Computed values

* B at the Σ5 (310)[001] symmetric tilt grain boundary in fcc Rh, interstitial, 4.38 solute atoms per nm²: PBEsol + Landauer transport (remark: the same calculation in r2SCAN missed its lab check on pure metals' clean boundaries; may not be converged) increase in resistance-area product over the clean boundary 0.016 fΩ m², area-specific resistance 0.559 fΩ m², mean electron reflectance 56.8 %, G/A (Landauer) 1.016 ×10¹⁵ S/m²